DFT results

Task: estimate the DFT (r2SCAN) result for Pt alloyed with S (T = 850 K).
Answer: free energy of segregation to grain boundaries -1.132 eV, segregation energy at the deepest site -1.737 eV and volume added per dissolved atom 2.846 Å³

Task: estimate the DFT (r2SCAN) result for Rh alloyed with Ta (T = 550 K).
Answer: free energy of segregation to grain boundaries -0.189 eV, segregation energy at the deepest site -0.204 eV and volume added per dissolved atom 3.491 Å³

Task: estimate the DFT (r2SCAN) result for Ru alloyed with Y (T = 700 K).
Answer: free energy of segregation to grain boundaries -0.913 eV, segregation energy at the deepest site -1.715 eV and volume added per dissolved atom 9.905 Å³

Q: What does DFT (r2SCAN) give for Cl in Pd at 550 K?
A: The free energy of segregation to grain boundaries is -0.849 eV, the segregation energy at the deepest site is -1.188 eV and the volume added per dissolved atom is 4.387 Å³.

Q: What does DFT (r2SCAN) give for Ta alloyed with Zn (T = 800 K)?
A: The free energy of segregation to grain boundaries is -0.915 eV, the segregation energy at the deepest site is -0.935 eV and the volume added per dissolved atom is -3.460 Å³.

Q: What does DFT (r2SCAN) give for Al alloyed with Te (T = 450 K)?
A: The free energy of segregation to grain boundaries is -1.062 eV, the segregation energy at the deepest site is -1.284 eV and the volume added per dissolved atom is 14.347 Å³.

Task: estimate the DFT (r2SCAN) result for Au alloyed with Mo (T = 900 K).
Answer: free energy of segregation to grain boundaries -0.110 eV, segregation energy at the deepest site -0.054 eV and volume added per dissolved atom 0.105 Å³

Q: What does DFT (r2SCAN) give for Ni alloyed with Rh (T = 850 K)?
A: The free energy of segregation to grain boundaries is -0.238 eV, the segregation energy at the deepest site is -0.447 eV and the volume added per dissolved atom is 4.213 Å³.